the bond scission of adsorbed CH2CC that gives CHCC* and H* on molybdenum (111) was studied in rev-vdW-DF2 (remark: not checked against measurements), where its ΔrE for separately adsorbed species equals -0.01 eV.